Computed values

crystal	space group	theory	remark	mixing enthalpy with respect to Pmm2 Ta3Nb3Sn2 and Pmm2 Ta3Zr3Sn2 [meV/atom]
monoclinic ordered Ta1.5Nb0.5ZrSn	Pm	LAK	doubtful: it includes the strain energy of another functional's geometry	14.76